crystal	symmetry	case	theory	result
tetragonal BeMgSi<sub>2</sub>As<sub>4</sub>	I-4	temperature: 300, grain: 20, mass of: As, mass: 31.0	Boltzmann equation in r2SCAN, with As's mass set to 31	wave-like tunneling fraction of the lattice thermal conductivity at 300 K from the Boltzmann transport equation in r2SCAN with the mass of one element altered 0.34 %; relative weight of four-phonon processes in the scattering of heat-conducting phonons at 300 K after changing the mass of one atomic species (r2SCAN Boltzmann transport) 6.9 %; Λ<sub>50</sub> at 300 K (phonon BTE, r2SCAN, mass of one element changed) 195.4 nm; κ<sub>L</sub> along a at 300 K (BTE, r2SCAN, one element's mass modified) 29.45 W m-1 K-1; b-axis lattice thermal conductivity at 300 K (BTE, r2SCAN) with the atomic mass of one element changed 29.45 W m-1 K-1; r²SCAN Boltzmann transport lattice thermal conductivity κ<sub>lat</sub> along c at 300 K with an artificial mass for one element 30.28 W m-1 K-1
ThPtSn	F-43m	element: Pt	r2SCAN+rVV10, harmonic	RMS displacement of Pt along one axis at 298 K (r2SCAN) 0.087 angstrom
orthorhombic GaMg<sub>2</sub>SbN<sub>4</sub>	Pmn2<sub>1</sub>	-	r²SCAN	volumetric mass density 4.79 g/cc; E<sub>compound</sub> − E<sub>competing</sub> phases 0 meV atom⁻¹; E<sub>coh</sub> 4.06 eV/atom
Ca3Al3N5	P-1	(10-1) surface	r²SCAN	surface energy γ 1.23 J/m2